We ran a learned potential, at 300 K with vibrations, on a structure that the potential relaxed and DFT didn't on YReCo (space group Imma) and found that its mean atomic volume at T = 300 K from a machine-learned force field with lattice vibrations is 17.12 Å3/atom.
When Sc2SnS5 (space group C2/m) is calculated with a learned potential, at 300 K with vibrations, on a structure that the potential relaxed and DFT didn't, the mean atomic volume at T = 300 K from a machine-learned force field with lattice vibrations is 22.14 Å3/atom.